Simulation summary

Crystal & System & Theory & Remark & Total energy of the corresponding bulk phase relative to the bulk m-phase (P21/c) [meV per cation] \\
\hline
substrate-free ZrO2 film with a thickness of 8 cation layers, cut parallel to the (101) plane of the polar Pca21 crystal & c as polar axis, both surfaces Cl-substituted, each with 1 × (2 Cl for one O) per 37 Å², P+ and P− faces as cut & one-shot HSE06 on r²SCAN+rVV10 orbitals and geometries & not checked against measurements & 62.4 \\
free-standing (111) slab of nonpolar orthorhombic (Pbcn) Hf0.5Zr0.5O2 with 2 cation layers & indexed with a = 4.9 Å, b = 5.7 Å, c = 5.2 Å, alternating Hf/Zr layers, no adsorbates & LDA on r²SCAN+rVV10 geometries & not checked against measurements & 194.4 \\
substrate-free HfO2 film with a thickness of 3 cation layers, cut parallel to the (011) plane of the polar Pca21 crystal & without surface passivation, polar axis along [001], surfaces designated by the film's polarization as cut & r²SCAN on r²SCAN+rVV10 geometries & not checked against measurements & 61.7 \\